AgGeSiP3 in Cm by HSE06+SOC => Seebeck coefficient S of the undoped material at 300 K -177 uV/K, Seebeck coefficient S of the undoped material at 600 K -106 uV/K, Seebeck coefficient S of the undoped material at 900 K -91 uV/K
TiCuSi in Pnma, orthorhombic by DFT-r2SCAN => max. phonon frequency 406 cm-1, ⟨ω_ph⟩ 246 cm-1, Debye temperature from the mean phonon frequency 473 K, widest gap in the phonon density of states 69 cm-1, ZPVE 45.8 meV atom⁻¹, constant-volume specific heat capacity at 298 K 0.471 J/g·K